Computed values

[hybrid DFT (HSE06)] C24H28N4O14 (P1): calculated Eg = 2.62 eV
[GW (G0W0@r2SCAN)] LaY7O12 (I212121): calculated Eg = 5.85 eV
[hybrid DFT (HSE06)] PbF4 (I4/mmm): calculated Eg = 3.84 eV
[DFT (r2SCAN)] cesium magnesium phosphate (P21/c): calculated Eg = 5.39 eV
[hybrid DFT (HSE06)] CsPrCr2O8 (P-3m1) (remark: 4f levels left out): calculated Eg = 4.10 eV
[DFT (r2SCAN)] Ba3Sr4(BO3)3F5 (P63mc): calculated Eg = 5.05 eV
[hybrid DFT (HSE06)] Nd2SiO4Se (Pbcm) (remark: 4f levels left out): calculated Eg = 3.63 eV
[hybrid DFT (HSE06)] C20H20Br2CuN4O4 (P-1): calculated Eg = 3.16 eV
[hybrid DFT (HSE06)] K2F13 (P-1): calculated Eg = 3.89 eV
[hybrid DFT (HSE06)] RbAgFeBr5 (C2/c): calculated Eg = 1.79 eV
[hybrid DFT (HSE06)] ZnTeO4 (C2/c): calculated Eg = 3.46 eV
[hybrid DFT (HSE06)] KNa2CrF6 (P21/c): calculated Eg = 6.04 eV